Relaxed structures from a DFT study of a Si vacancy near the interface of Si4O5N2 on Si(001)

They can include metastable forms and reference structures, such as a clean host or a free molecule. Learned potentials proposed many of the starting structures, and made any amorphous part.

A periodic cell (H6N22O54Si153, charge -3, net moment 1 μB), relaxed in HSE06:
235
Lattice="11.5491 0 0 0 11.5491 0 -0.5436 -0.5228 28.8671" pbc="T T T"
O 10.917 7.266 0.142
O 0.395 11.325 0.319
O 3.3 11.284 0.336
Si 10.302 11.394 0.529
Si 9.309 3.808 0.573
O 5.154 6.01 0.613
Si 4.942 11.228 0.644
Si 2.203 3.548 0.67
Si 4.576 7.518 0.678
Si 5.183 3.275 0.835
Si 9.483 7.422 1.003
Si 2.279 7.555 1.062
Si 1.847 11.324 1.142
Si 9.568 1.762 1.832
O 5.578 8.063 1.834
Si 9.561 9.549 1.985
Si 5.48 1.442 2.138
Si 5.471 5.218 2.061
Si 1.804 5.49 2.069
Si 1.848 1.805 2.242
Si 9.388 5.486 2.232
Si 5.539 9.644 2.312
Si 1.817 9.401 2.409
Si 7.583 1.69 3.279
Si 11.361 1.824 3.426
Si 7.4 5.567 3.437
Si 7.622 9.621 3.417
Si 3.66 5.526 3.545
Si 11.401 5.514 3.464
Si 11.34 9.421 3.548
Si 3.701 1.693 3.652
Si 3.694 9.534 3.765
Si 7.501 7.574 4.731
Si 7.498 3.61 4.761
Si 11.354 7.46 4.844
Si 11.363 11.421 4.811
Si 7.584 11.455 4.844
Si 11.374 3.648 4.893
Si 3.703 7.482 4.907
Si 3.708 3.646 4.952
Si 3.649 11.418 5.078
Si 9.409 3.64 6.202
Si 1.735 7.497 6.216
Si 5.646 7.522 6.218
Si 9.405 7.496 6.172
Si 9.476 11.413 6.224
Si 1.746 3.63 6.269
Si 5.653 3.623 6.257
Si 1.671 11.405 6.28
Si 5.663 11.389 6.256
Si 9.429 9.45 7.543
Si 5.633 1.718 7.648
Si 9.418 1.738 7.638
Si 1.746 5.581 7.597
Si 5.657 5.585 7.58
Si 9.417 5.579 7.562
Si 1.715 9.446 7.559
Si 5.619 9.447 7.593
Si 1.746 1.734 7.666
Si 3.697 5.585 8.931
Si 11.354 5.615 8.948
Si 3.644 9.464 8.907
Si 11.355 9.469 8.918
Si 3.703 1.663 8.999
Si 11.36 1.752 8.981
Si 7.543 5.582 8.979
Si 7.535 9.449 8.964
Si 7.504 1.642 9.057
Si -0.192 -0.179 10.337
Si 3.717 3.63 10.283
Si 7.504 3.627 10.302
Si -0.171 3.677 10.313
Si 3.719 7.542 10.253
Si 7.479 7.527 10.307
Si -0.177 7.58 10.298
Si 3.755 11.293 10.401
Si 7.386 11.264 10.491
Si 9.433 3.635 11.631
Si 1.789 3.651 11.642
Si 1.784 7.581 11.634
Si 9.438 7.635 11.636
Si 1.77 -0.195 11.675
Si 9.427 -0.194 11.695
Si 5.607 3.634 11.696
Si 5.573 7.895 11.655
Si 5.482 10.862 12.056
Si 5.554 5.792 12.73
Si 9.481 5.629 12.829
Si 1.786 5.608 12.938
Si 5.566 1.581 12.976
Si 1.772 1.741 13.056
Si 9.437 1.741 13.056
Si 1.889 9.471 13.092
Si 9.41 9.505 13.142
Si 7.498 5.837 14.002
Si -0.192 5.47 14.216
Si 3.752 5.732 14.249
Si 4.009 9.605 14.23
Si -0.114 9.435 14.346
Si -0.172 1.719 14.424
Si 7.465 1.72 14.376
Si 3.718 1.831 14.424
Si 7.39 9.773 14.394
Si 7.339 3.892 15.22
Si -0.094 7.398 15.499
Si 7.547 7.676 15.491
Si 3.654 3.858 15.682
Si 3.819 7.617 15.714
Si -0.181 -0.232 15.788
Si 3.774 -0.114 15.751
Si -0.237 3.649 15.798
Si 7.679 -0.016 16.045
Si 9.079 3.909 16.69
Si 5.654 4.503 16.746
Si 9.479 7.133 16.697
Si 1.783 6.945 16.824
Si 5.823 6.859 16.851
Si 1.782 0.209 16.955
H 1.756 1.71 16.994
Si 1.756 4.425 17
Si 5.612 -0.002 17.259
N 9.293 5.478 17.366
Si 9.681 0.025 17.458
O 8.326 2.832 17.76
O 1.459 7.864 18.176
O 5.393 10.174 18.215
O 6.051 3.996 18.308
N 5.665 1.39 18.405
O 6.316 7.036 18.44
N 9.761 7.686 18.363
O 10.269 1.164 18.543
O 2.017 3.77 18.514
O 9.513 10.305 18.48
Si 6.916 2.646 18.555
Si 9.704 6.063 18.884
Si 1.866 -0.008 19.288
O 11.125 5.499 19.434
Si 9.405 8.984 19.378
Si 4.451 9.997 19.533
N 3.574 -0.055 19.608
Si 1.843 8.411 19.628
O 3.449 8.716 19.575
Si 4.559 1.367 19.75
Si 7.154 7.117 19.813
N 1.078 1.536 19.924
Si 10.908 1.354 20.021
Si 1.946 3.089 19.977
N 7.822 8.712 19.999
N 1.212 10.024 20.002
O 7.421 2.348 20.07
N 8.501 5.98 20.087
N 3.5 2.57 20.552
O 1.368 7.149 20.639
O 10.396 9.059 20.728
O 7.58 -0.269 20.839
Si 0.458 5.753 20.766
O 5.427 9.757 20.808
O 10.671 0.034 20.922
O 10.186 2.514 20.915
O 1.339 4.348 20.932
H 6.167 6.885 20.877
Si 7.029 9.775 21.052
Si -0.064 10.212 21.13
Si 7.055 1.229 21.196
N 5.379 1.202 21.315
Si 9.029 5.685 21.678
Si 3.888 1.638 22.032
N 10.765 5.913 22.002
H 2.905 0.553 22.063
Si 9.263 2.7 22.246
O 8.665 4.194 22.193
O 7.985 1.713 22.432
O 8.103 6.697 22.552
O 7.31 9.275 22.591
O 0.577 10.346 22.64
Si 7.228 7.822 23.291
O 5.641 7.428 23.364
O 3.968 2.042 23.624
O 10.14 2.456 23.582
H 1.322 4.823 23.67
Si 10.958 6.175 23.69
O 10.796 7.754 24.071
Si 1.014 10.881 24.123
H 7.078 4.392 24.32
N 0.849 5.46 24.295
O 3.235 8.072 24.339
O 2.508 -0.051 24.353
O 9.653 5.55 24.444
O 0.035 0.532 24.579
Si 4.719 7.504 24.688
Si 3.592 1.044 24.887
Si 10.483 1.652 24.93
N 7.822 7.753 24.905
N 0.889 9.482 25.111
N 7.121 4.95 25.16
Si 8.387 6.098 25.294
Si 10.917 8.751 25.344
O 4.905 0.251 25.417
O 4.623 6.017 25.368
Si 2.198 8.486 25.537
O 9.791 9.898 25.465
O 9.22 0.9 25.614
N 5.374 8.607 25.832
Si 1.343 5.533 25.946
O 11.025 2.74 25.986
Si 7.055 8.823 26.034
N 7.269 10.546 26.037
O 3.054 1.96 26.11
Si 5.751 5.136 26.166
O 1.811 7.059 26.204
Si 8.9 11.002 26.268
O 2.478 4.462 26.376
Si 5.912 -0.099 26.659
O 10.909 7.898 26.712
O 2.958 9.355 26.652
N 5.105 3.672 26.797
N 8.877 6.166 26.918
Si 3.409 3.286 27.01
N -0.003 5.233 26.982
Si 4.447 9.079 27.188
O 6.455 1.285 27.301
Si -0.397 3.594 27.345
O 6.313 6.019 27.416
Si 10.466 6.498 27.41
O 7.455 8.368 27.544
Si 6.068 2.74 27.943
Si 7.644 6.786 27.942
N 5.088 10.518 27.887
O 9.225 10.996 27.857
O 0.717 2.841 28.221
O 4.354 7.865 28.23
O 9.872 3.571 28.293
O 7.432 3.401 28.491
H 1.226 7.244 28.564
N 3.188 2.983 28.719

A periodic cell (H6N22O54Si153, charge -2), relaxed in HSE06:
235
Lattice="11.5491 0 0 0 11.5491 0 -0.5436 -0.5228 28.8671" pbc="T T T"
O 10.924 7.282 0.141
O 3.306 11.319 0.338
O 0.401 11.355 0.321
Si 10.309 11.416 0.524
Si 9.313 3.828 0.567
O 5.158 6.033 0.609
Si 4.947 11.25 0.635
Si 2.208 3.567 0.661
Si 4.582 7.541 0.674
Si 5.19 3.293 0.828
Si 9.489 7.443 0.995
Si 2.285 7.587 1.046
Si 1.852 11.355 1.141
Si 9.574 1.789 1.83
O 5.575 8.083 1.841
Si 1.813 5.521 2.046
Si 9.569 9.571 1.976
Si 5.487 1.465 2.137
Si 5.477 5.239 2.052
Si 1.85 1.837 2.245
Si 9.396 5.509 2.223
Si 5.544 9.668 2.304
Si 1.825 9.428 2.401
Si 7.59 1.723 3.275
Si 11.363 1.867 3.43
Si 7.408 5.598 3.425
Si 11.417 5.552 3.44
Si 7.63 9.65 3.405
Si 3.663 5.56 3.529
Si 11.348 9.453 3.539
Si 3.707 1.73 3.648
Si 3.7 9.568 3.757
Si 7.511 7.603 4.718
Si 7.594 -0.064 4.831
Si 7.51 3.649 4.755
Si 11.366 7.488 4.829
Si 11.37 11.456 4.799
Si 3.712 3.688 4.942
Si 11.387 3.707 4.888
Si 3.71 7.513 4.893
Si 3.652 11.452 5.068
Si 9.486 -0.098 6.21
Si 5.659 3.675 6.241
Si 9.422 3.716 6.197
Si 1.745 7.528 6.204
Si 9.419 7.527 6.154
Si 5.654 7.556 6.201
Si 5.67 11.428 6.236
Si 1.674 -0.107 6.269
Si 1.758 3.677 6.27
Si 1.717 9.478 7.539
Si 9.457 9.477 7.517
Si 5.647 1.767 7.615
Si 9.475 1.802 7.593
Si 1.748 5.628 7.607
Si 5.656 5.631 7.579
Si 9.397 5.646 7.592
Si 5.63 9.483 7.566
Si 1.76 1.772 7.653
Si 3.705 5.623 8.94
Si 3.649 9.492 8.872
Si 7.559 9.499 8.916
Si 11.369 9.488 8.912
Si 3.723 1.711 8.974
Si -0.161 1.773 8.984
Si 7.558 1.781 8.962
Si 11.35 5.643 8.955
Si 7.505 5.688 9.024
Si -0.117 -0.171 10.339
Si 7.557 -0.148 10.312
Si -0.166 3.698 10.314
Si 3.715 3.661 10.281
Si 7.507 3.703 10.3
Si 3.662 7.595 10.257
Si 11.341 7.604 10.301
Si 3.797 11.323 10.348
Si 7.41 7.663 10.376
Si 1.79 3.644 11.646
Si 9.435 3.666 11.628
Si 1.738 7.568 11.645
Si 9.407 7.669 11.645
Si 9.49 -0.16 11.674
Si 5.603 3.684 11.687
Si 5.433 8.02 11.742
Si 5.726 11.034 11.75
Si 1.848 11.33 11.694
Si 9.456 5.656 12.832
Si 5.505 5.848 12.779
Si 5.613 1.594 12.957
Si 9.458 1.761 13.043
Si 1.763 5.59 12.95
Si 1.792 1.722 13.053
Si 1.916 9.428 13.118
Si 9.379 9.538 13.129
Si 7.471 5.844 14.01
Si -0.22 5.461 14.22
Si 3.709 5.664 14.293
Si -0.16 1.703 14.417
Si 3.741 1.733 14.409
Si 7.493 1.716 14.37
Si 3.991 9.295 14.384
Si -0.131 9.434 14.36
Si 7.338 9.79 14.421
Si 7.314 3.886 15.213
Si -0.134 7.383 15.508
Si 7.477 7.667 15.513
Si 3.813 -0.241 15.72
Si 3.64 3.767 15.692
Si -0.162 -0.238 15.795
Si -0.265 3.623 15.788
Si 3.724 7.463 15.858
Si 7.673 -0.007 16.059
Si 9.054 3.89 16.684
Si 9.437 7.12 16.708
Si 5.632 4.452 16.755
Si 1.824 0.141 16.945
Si 5.788 6.8 16.898
Si 1.687 6.858 16.89
H 1.866 1.643 16.964
Si 1.718 4.354 17.002
Si 5.61 -0.041 17.272
N 9.268 5.459 17.365
Si 9.692 -0.005 17.459
O 8.305 2.794 17.733
O 1.391 7.808 18.217
O 5.395 10.134 18.221
O 6.04 3.953 18.31
N 5.648 1.355 18.398
N 9.74 7.662 18.364
O 10.254 1.142 18.537
O 1.99 3.708 18.507
O 6.301 6.981 18.468
O 9.497 10.274 18.466
Si 6.906 2.604 18.552
Si 9.693 6.038 18.89
Si 1.862 -0.05 19.293
O 11.119 5.482 19.431
Si 9.39 8.96 19.384
Si 4.441 9.957 19.535
N 3.57 -0.092 19.606
O 3.43 8.682 19.553
Si 1.825 8.375 19.65
Si 4.548 1.334 19.753
Si 7.147 7.083 19.837
N 1.066 1.49 19.913
Si 10.895 1.325 20.019
Si 1.93 3.045 19.98
N 7.808 8.684 19.998
N 1.202 9.993 20.011
O 7.424 2.308 20.056
N 8.496 5.951 20.095
N 3.488 2.536 20.547
O 1.368 7.113 20.667
O 10.386 9.034 20.727
O 7.564 -0.299 20.826
Si 0.448 5.72 20.774
O 5.412 9.716 20.812
O 10.645 0.003 20.91
O 10.183 2.493 20.907
O 1.323 4.309 20.924
H 6.162 6.857 20.901
Si 7.016 9.748 21.054
Si -0.077 10.191 21.138
Si 7.054 1.2 21.194
N 5.377 1.183 21.311
Si 9.025 5.661 21.69
Si 3.886 1.618 22.035
N 10.759 5.888 22.006
H 2.912 0.525 22.067
Si 9.263 2.678 22.244
O 8.656 4.169 22.193
O 7.989 1.682 22.423
O 8.101 6.682 22.554
O 7.311 9.26 22.59
O 0.566 10.349 22.641
Si 7.229 7.809 23.297
O 5.641 7.422 23.365
O 3.964 2.039 23.618
O 10.146 2.444 23.573
H 1.323 4.821 23.677
Si 10.958 6.171 23.692
O 10.793 7.754 24.061
Si 1.015 10.881 24.126
H 7.083 4.386 24.33
N 0.852 5.465 24.296
O 3.237 8.078 24.338
O 2.512 -0.054 24.353
O 9.654 5.546 24.447
O 0.043 0.535 24.585
Si 4.72 7.509 24.689
Si 3.593 1.044 24.888
Si 10.489 1.653 24.93
N 7.826 7.751 24.907
N 0.89 9.48 25.106
N 7.122 4.954 25.163
Si 8.39 6.097 25.299
Si 10.917 8.752 25.336
O 4.912 0.26 25.412
O 4.622 6.026 25.375
Si 2.202 8.491 25.537
O 9.793 9.901 25.462
O 9.224 0.905 25.613
N 5.378 8.619 25.826
Si 1.348 5.54 25.946
O 11.026 2.75 25.98
Si 7.059 8.831 26.029
N 7.274 10.553 26.034
O 3.057 1.963 26.109
Si 5.753 5.144 26.168
O 1.819 7.064 26.207
Si 8.906 11.008 26.265
O 2.482 4.467 26.372
Si 5.921 -0.086 26.653
O 10.912 7.9 26.704
O 2.96 9.364 26.651
N 5.109 3.679 26.795
N 8.881 6.169 26.922
Si 3.413 3.292 27.003
N 0.003 5.24 26.984
Si 4.452 9.095 27.181
O 6.465 1.296 27.297
Si -0.393 3.601 27.34
O 6.316 6.027 27.418
Si 10.47 6.504 27.408
O 7.46 8.377 27.541
Si 6.074 2.75 27.936
Si 7.647 6.797 27.939
N 5.091 10.536 27.882
O 9.229 11.008 27.856
O 0.721 2.846 28.217
O 4.371 7.889 28.232
O 9.879 3.579 28.292
O 7.435 3.417 28.49
H 1.229 7.286 28.551
N 3.193 2.997 28.716

A periodic cell (H6N22O54Si153, charge -4), relaxed in HSE06:
235
Lattice="11.5491 0 0 0 11.5491 0 -0.5436 -0.5228 28.8671" pbc="T T T"
O 10.919 7.276 0.139
O 0.4 11.34 0.315
O 3.303 11.297 0.329
Si 10.307 11.405 0.531
Si 9.311 3.816 0.574
O 5.155 6.023 0.608
Si 4.944 11.24 0.643
Si 2.206 3.559 0.667
Si 4.579 7.531 0.676
Si 5.187 3.285 0.837
Si 9.486 7.436 1.003
Si 2.284 7.575 1.059
Si 1.851 11.34 1.142
Si 9.573 1.775 1.835
O 5.585 8.078 1.826
Si 9.566 9.562 1.987
Si 5.485 1.453 2.14
Si 5.474 5.233 2.059
Si 1.809 5.508 2.057
Si 1.853 1.82 2.243
Si 9.389 5.5 2.226
Si 5.545 9.657 2.312
Si 1.823 9.418 2.41
Si 7.588 1.707 3.284
Si 11.368 1.845 3.43
Si 11.408 5.539 3.45
Si 7.404 5.585 3.435
Si 7.627 9.637 3.42
Si 3.662 5.544 3.54
Si 11.346 9.439 3.55
Si 3.705 1.712 3.655
Si 3.7 9.551 3.765
Si 7.509 7.588 4.734
Si 7.592 -0.078 4.847
Si 7.506 3.632 4.763
Si 11.362 7.476 4.844
Si 11.371 11.439 4.813
Si 11.384 3.685 4.882
Si 3.709 7.498 4.907
Si 3.712 3.67 4.952
Si 3.655 11.435 5.08
Si 9.426 3.678 6.191
Si 1.743 7.518 6.22
Si 5.652 7.542 6.22
Si 9.416 7.513 6.174
Si 9.486 11.433 6.227
Si 1.748 3.667 6.265
Si 5.659 3.653 6.256
Si 1.677 11.424 6.284
Si 5.669 11.409 6.259
Si 9.441 9.466 7.548
Si 5.641 1.748 7.64
Si 9.448 1.777 7.617
Si 1.76 5.61 7.614
Si 5.663 5.61 7.591
Si 9.419 5.604 7.575
Si 1.729 9.462 7.567
Si 5.628 9.466 7.596
Si 1.746 1.769 7.651
Si 3.659 9.487 8.918
Si 11.367 9.477 8.927
Si 3.696 1.704 8.975
Si 7.539 1.706 9.016
Si 11.375 1.759 8.988
Si 3.712 5.628 8.96
Si 7.544 5.632 8.999
Si 11.36 5.631 8.958
Si 7.545 9.474 8.965
Si -0.166 3.686 10.32
Si 3.724 3.654 10.286
Si 7.501 3.664 10.305
Si -0.173 7.589 10.315
Si 3.748 7.583 10.302
Si 7.448 7.573 10.346
Si -0.157 -0.178 10.354
Si 3.784 11.349 10.368
Si 7.43 11.346 10.419
Si 1.795 3.648 11.648
Si 9.433 3.644 11.633
Si 9.432 7.646 11.642
Si 9.438 -0.194 11.686
Si 5.605 3.659 11.713
Si 1.788 7.588 11.653
Si 1.819 11.333 11.689
Si 5.567 7.987 11.765
Si 5.572 10.935 11.92
Si 5.536 5.814 12.723
Si 9.469 5.635 12.836
Si 5.573 1.588 12.929
Si 1.786 5.603 12.948
Si 9.438 1.737 13.049
Si 1.782 1.726 13.055
Si 1.936 9.452 13.137
Si 9.381 9.509 13.155
Si 7.477 5.82 14.006
Si -0.2 5.461 14.218
Si 3.746 5.711 14.272
Si -0.116 9.427 14.327
Si 4.091 9.459 14.276
Si -0.172 1.7 14.415
Si 7.457 1.698 14.359
Si 3.732 1.775 14.415
Si 7.31 9.725 14.369
Si 7.326 3.866 15.217
Si -0.106 7.389 15.502
Si 7.518 7.651 15.506
Si 3.774 -0.195 15.733
Si 3.642 3.811 15.677
Si -0.184 -0.251 15.785
Si -0.25 3.624 15.789
Si 3.762 7.573 15.783
Si 7.655 -0.053 16.021
Si 9.067 3.886 16.685
Si 5.638 4.469 16.745
Si 9.46 7.112 16.691
Si 1.791 0.184 16.943
Si 5.792 6.821 16.864
Si 1.748 6.89 16.853
H 1.77 1.685 16.998
Si 1.734 4.387 16.994
Si 5.597 -0.029 17.248
Si 9.664 0.002 17.442
N 9.287 5.453 17.369
O 8.32 2.809 17.762
O 1.417 7.814 18.208
O 5.389 10.152 18.227
O 6.04 3.966 18.312
N 5.658 1.361 18.409
N 9.749 7.663 18.364
O 10.256 1.138 18.541
O 1.997 3.74 18.517
O 6.299 6.995 18.456
O 9.502 10.286 18.477
Si 6.908 2.619 18.55
Si 9.698 6.042 18.882
Si 1.856 -0.031 19.279
O 11.118 5.482 19.444
Si 9.396 8.964 19.372
Si 4.439 9.974 19.534
N 3.562 -0.078 19.619
Si 1.828 8.386 19.638
O 3.434 8.694 19.578
Si 4.551 1.342 19.746
Si 7.147 7.092 19.815
N 1.066 1.511 19.928
Si 10.896 1.332 20.014
Si 1.932 3.063 19.977
N 7.813 8.69 19.998
N 1.202 10.003 20.008
O 7.415 2.328 20.07
N 8.497 5.959 20.093
N 3.489 2.548 20.552
O 1.364 7.128 20.668
O 10.382 9.043 20.731
O 7.568 -0.29 20.839
Si 0.454 5.732 20.772
O 5.414 9.73 20.814
O 10.655 0.018 20.926
O 10.178 2.496 20.91
O 1.331 4.325 20.94
H 6.174 6.866 20.894
Si 7.017 9.754 21.045
Si -0.077 10.197 21.127
Si 7.047 1.209 21.192
N 5.372 1.184 21.318
Si 9.025 5.666 21.679
Si 3.879 1.621 22.026
N 10.759 5.894 22.008
H 2.899 0.534 22.072
Si 9.256 2.68 22.239
O 8.66 4.177 22.201
O 7.98 1.692 22.43
O 8.105 6.676 22.565
O 7.308 9.259 22.587
O 0.565 10.343 22.642
Si 7.228 7.809 23.288
O 5.64 7.417 23.366
O 3.958 2.038 23.619
O 10.137 2.442 23.576
H 1.343 4.849 23.663
Si 10.955 6.168 23.69
O 10.789 7.751 24.064
Si 1.012 10.877 24.12
H 7.083 4.388 24.325
N 0.849 5.461 24.297
O 3.235 8.069 24.338
O 2.507 -0.057 24.359
O 9.658 5.544 24.458
O 0.039 0.529 24.589
Si 4.719 7.503 24.689
Si 3.591 1.044 24.884
Si 10.483 1.649 24.929
N 7.821 7.75 24.904
N 0.887 9.476 25.107
N 7.122 4.95 25.162
Si 8.388 6.098 25.297
Si 10.914 8.748 25.336
O 4.907 0.256 25.412
O 4.623 6.019 25.373
Si 2.198 8.486 25.536
O 9.79 9.896 25.464
O 9.22 0.898 25.615
N 5.373 8.613 25.826
Si 1.344 5.534 25.947
O 11.021 2.744 25.981
Si 7.055 8.826 26.028
N 7.27 10.549 26.034
O 3.056 1.961 26.108
Si 5.753 5.138 26.169
O 1.817 7.059 26.207
Si 8.902 11.002 26.269
O 2.482 4.464 26.372
O 2.958 9.36 26.647
Si 5.914 -0.094 26.655
O 10.911 7.895 26.704
N 5.108 3.673 26.795
N 8.877 6.169 26.92
Si 3.411 3.288 27.009
N -0.001 5.234 26.982
Si 4.448 9.087 27.184
O 6.457 1.29 27.297
Si -0.394 3.594 27.343
O 6.316 6.023 27.416
Si 10.467 6.499 27.41
O 7.455 8.373 27.539
Si 6.071 2.744 27.944
Si 7.646 6.793 27.944
N 5.088 10.526 27.882
O 9.227 10.996 27.856
O 0.725 2.841 28.212
O 4.36 7.872 28.223
O 9.878 3.573 28.294
O 7.439 3.405 28.481
H 1.23 7.269 28.561
N 3.192 2.991 28.716
